* VRh4Zn2Ga [#123]: r²SCAN field gradient Vzz (V) 1.01 ×10²¹ V/m², field gradient's asymmetry (V) 0.00, quadrupole coupling size (V) 1.28 MHz, highest NQR line (V) 0.273 MHz, field gradient Vzz (Rh) 3.28 ×10²¹ V/m², field gradient's asymmetry (Rh) 0.73